Calculated properties

Si(100)-(2×1):H (one H per dimer atom), reaction Si-H* + SiH(NMe2)3 → Si-NMe2* + SiH2(NMe2)2 (ligand's swap with surface hydrogen), 1.18 nm² surface cell / r²SCAN+rVV10 / shift in the cell's dipole toward the vacuum after the step and purge of any gaseous product, referenced to the pre-step surface 0.19 e Å
otherwise clean AlAs(110), reaction H* + H* → H2(g) (recombinative desorption) at two top atoms that face each other across a trough (Al-H and As-H), 1.36 nm² surface cell / r²SCAN+rVV10 / out-of-plane dipole moment change per cell from the starting surface to the transition state (outward positive) 0.06 e Å / shift in the cell's dipole toward the vacuum after the step and purge of any gaseous product, referenced to the pre-step surface 0.04 e Å
hydroxylated monoclinic HfO2(001), with 7.6 bridging OH per nm², reaction O-H* + (O)2SiCl2* → (O)3SiCl* + HCl (later ligand exchange; following O-H* + SiCl4 → O-SiCl3* + HCl and then O-H* + O-SiCl3* → (O)2SiCl2* + HCl; the grafted Si is bonded to three O of the surface), 1.06 nm² cell / r²SCAN+rVV10 (remark: the saddle covers only part of the step; the saddle may be that of another motion) / out-of-plane dipole moment change per cell from the starting surface to the transition state (outward positive) -0.40 e Å
Ge(111) with a monolayer of H (one on each outermost Ge atom), etch step (*Ge)SiH2Cl + HF(g) → *GeH + SiH2ClF(g) (HF breaking the last Si-Ge back bond), 1.25 nm² supercell / r²SCAN+rVV10 / change in surface-normal dipole per cell at the TS vs. the pre-reaction surface (outward positive) -0.14 e Å / Hirshfeld (stockholder) charge of the reacting germanium atom in the activated complex 0.00 e / Hirshfeld (stockholder) charge of the reacting silicon atom in the activated complex 0.30 e / Hirshfeld (stockholder) charge of the reacting fluorine atom in the activated complex -0.15 e / Hirshfeld (stockholder) charge of the reacting hydrogen atom in the activated complex 0.04 e / shift in the out-of-plane dipole per cell relative to the pre-step surface (positive toward vacuum, after reaction and loss of any volatile product) 0.09 e Å
unpassivated GaP(110) surface, etch step *GaBr2 + Br2(g) → *GaBr2-Br + Br (on 1 P), where Br is shared with Ga (Br2 splitting its Br-Br bond; once the site has reacted with 2 Br2), 1.25 nm² supercell / r²SCAN+rVV10 (remark: the molecule first splits at other atoms; the saddle covers only a later part of the step) / change in surface-normal dipole per cell at the TS vs. the pre-reaction surface (outward positive) 0.02 e Å
low-cristobalite SiO2(101) carrying 4.9 single silanol (≡Si–OH) sites per nm², etch step (*CH2)2(*O)SiF + H(g) → (*CH2)2SiF• + *OH (H• breaking the Si-O back bond, from the O side; CH2 in place of two of the site's O neighbours), 1.63 nm² supercell / r²SCAN+rVV10 / outward dipole moment of the cell with the products adsorbed, relative to the unreacted surface -0.01 e Å
β-Si3N4(0001) with 6.0 NH2 and 6.0 NH per nm², etch step (*N)ZrF3 + HCl(g) → *NH + ZrClF3(g) (HCl breaking the last Zr-N back bond; once the site has reacted with 2 HF; Zr in place of the reacting Si atom; the site also has a dative bond to *NH2), 1.50 nm² cell / r²SCAN+rVV10 / shift in the out-of-plane dipole per cell relative to the pre-step surface (positive toward vacuum, after reaction and loss of any volatile product) 0.67 e Å
H-terminated InP(001)-(2×2), reaction Sb2(g) → Sb2* (adsorption of a growth species), one H per dimer, 1.39 nm² cell / r²SCAN+rVV10 / change in the cell's outward dipole (with the molecule adsorbed, from the slab before adsorption) 0.06 e Å